Computed values

formula & symmetry & theory & lowest Γ-point phonon frequency excluding acoustic modes (imaginary reported as negative) [cm-1] \\
\hline
Co₂CdSi & P4/mmm & DFT-PBE & 105.1 \\